First-principles data

stannite Ag2CdGeSe4 in I-42m, Au substituting for Ag, 1 in 10 | r2SCANh | theoretical largest Eg near the Fermi energy 0.803 eV | theoretical electronic gap between occupied and empty levels 0.803 eV
Ti2Ag in I4/mmm, (100) surface plane, 5.8 Å thin film | HSE | electronic DOS in a window of about ±0.2 eV centered on the Fermi energy 0.878 states/eV per atom
LaTlSeTe in R3m, (11-20) surface, 8.9 Å film | HSE | electron affinity χ 2.61 eV
In3Te in P4/mmm, (110) surface plane, 13.9 Å thin film | r2SCAN+SOC | γ_surf 0.29 J m⁻²
CrNiN2 in I-42d | GGA-PBEsol (remark: doubtful) | mean atomic volume 9.8 Å^3/atom
ThIrSi3 in I4mm, (100) surface plane, 4.2 Å thin film | GGA-PBEsol | γ_surf 1.57 J m⁻²
SrIn5 in P6/mmm, (10-10) surface plane, 9.0 Å thin film | HISS | theoretical energy band gap 0.00 eV
RhNiCu2 in C2/m, (010) surface plane, 7.7 Å thin film | HSE (remark: doubtful) | work function Φ 4.32 eV
IrAsTe in P21/c, (001) surface, 15.5 Å film | HSE | electron affinity χ 4.48 eV
ScSeCl in Pmmn | evGW0@r2SCAN | theoretical energy band gap 3.25 eV
ZrNi2Sn in P6_3/mmc, (10-10) surface plane, 11.0 Å thin film | WC (remark: doubtful: it includes the strain energy of another functional's geometry) | γ_surf 2.49 J m⁻²
HgZn4Te5 in Imm2 | r²SCAN | reciprocal of the direction-averaged inverse hole effective mass 0.221 m_0
PdTl2F5 in P4/mmm, neutral F self-interstitial (F(i)), 32-atom supercell, referenced to the pure elements | MS2 (remark: doubtful: it includes the strain energy of another functional's geometry) | formation energy -2.04 eV
Y4Rh3Au in P4/mmm, neutral Y on the Rh site (Y(Rh)) (site 2 of 2), supercell size: 32 atoms | r²SCAN | electronic DOS in a window of about ±0.4 eV centered on the Fermi energy 0.587 states/eV per atom
calcium iodide in R-3m, Te dopant on an I site (Te(I)), substituted fraction x = 1/24 | r²SCAN | net μ_spin per cell 1 Bohr magnetons
Ti3Ag in P4/nmm, (100) surface plane, 8.6 Å thin film | SCAN+rVV10 | work function Φ 3.61 eV